First-principles data

When In1 Sc1 Zn1 (space group #186) is calculated with PBEsol, the volume is 19 Å³/atom.

We ran AM05 on CsRbK2Pt2Te4 (space group C2) and found that its volume is 35 Å³/atom.

When ordered SnS₀.₂Se₀.₈ (space group #12) is calculated with PBEsol, the volume is 26 Å³/atom.

We ran mBEEF on W3PN2 (space group P-62c) and found that its volume is 12 Å³/atom.